crystal; space group; functional; result
TaWMo2Co12; P-6m2; EAM (force field); atomic volume 12.2 Å³/atom
La2NiCuSi4; Amm2, #38; MACE-MPA-0 (machine-learned potential); K0 91 GPa
B2 TiCo; -; WC; magnetization M 0.37 Bohr magnetons per atom
Pd3Al5; Pmmm; MS-PBEl; DOS within ~0.2 eV of EF 0.268 states/eV per atom